First-principles data

Crystal, Symmetry, System, Functional, Hf-site substitutional solution enthalpy of V [eV], Solution energy of V on the Hf site at saturation [eV], Volume change per V atom substituting for Hf [Å³]
Hf₆C₂N₃, "P3̄1m, #162", isolated V solute atom, GGA-PBEsol, 1.16, 1.31, -6.0